[RPBE] Y at the Σ5 (001) twist boundary in body-centred cubic Mo, solute concentration at the boundary of 1 atom/0.99 nm² (remark: only its sign in r2SCAN was checked against measurements): solute-induced change in the work of separation per solute atom in the Rice-Wang model, solute staying where cleavage leaves it (negative = embrittling) = -1.83 eV